Calculated properties

(001)Si/SiO2 structure, added F atom (bonded to 1 Si at 1.58 Å; 2.7 Å into the amorphous SiO2 from the interface) at a Si dangling bond (backed by three O) with added F (charge 0; 2.9 Å into the amorphous SiO2 from the interface) in a stack
functional: HSE
remark: one small model of the interface
q_IAO(F) in the ground state: -0.54 e